First-principles data

r2SCAN+rVV10 predicts that P-3m1 Ge2Sb2Te5(0001) on P-3m1 La2O2Se(0001) has a work per unit area to separate the interface into two free surfaces of 0.42 J/m2, a shortest interatomic distance across the interface of 3.53 angstrom and an interfacial dipole of 0.15 eV. r2SCAN+rVV10 predicts that the cubic Ir (111)/rhombohedral Al4C3 (0001) interface (remark: this method failed a lab check: work of separation) has a work per unit area to separate the interface into two free surfaces of 2.17 J/m2.